Compound; Symmetry; Case; Theory; E_vac − E_CBM [eV]
(10-11)-oriented lead hafnate surface; R-3; slab thickness = 13.9 Å; DFT-r2SCAN; 2.55
TlSbF6; C2/m; (100) surface, 7.6 Å film; DFT-HSE06; 3.72